First-principles data

r2SCAN+rVV10 predicts that a surface O atom (bonded to 2 H and Hf; accepting an H bond from O, donating 2 H bonds to O; 1.5 Å below the adsorbate-free surface's top heavy atom) beside reacted hexafluoroacetylacetone (enol) (split into C5HF6O2 (on Hf) and H (on O)) on amorphous HfO<sub>2</sub> with 6.7 OH groups/nm² (coverage = 0.84/nm2) (remark: one small patch, and a learned potential made the glass; other products may be lower) has a minimum bond distance r<sub>min</sub>(O–H) of 0.99 angstrom, a maximum O–H bond length of 1.01 angstrom, a length of the O–Hf bond of 2.26 angstrom, a H···A hydrogen-bond length (accepted from O) of 2.22 angstrom and a shortest donated H-bond distance d(H···O) of 1.68 angstrom. CCSD(T) with measured sublimation enthalpies and rev-vdW-DF2's formation energy of the solid predicts that the reaction Pt(CH3)2(cod)(g) + SiH4(g) → PtSi(s) + 5 C2H2(g) + 6 H2(g) (cod: 1,5-cyclooctadiene) has a reaction enthalpy ΔH at T = 298 K of 8.99 eV.